DFT results

Task: estimate the DFT-r2SCAN result for the substitutional-interstitial Al-B pair (Al on the Cu site) in Cu [No. 225] (supercell of 108 sites, pair distance 2.15 Å, 4 shared host neighbours, B with 5 neighbouring Cu).
Answer: d_min(B-Cu) 1.89 Å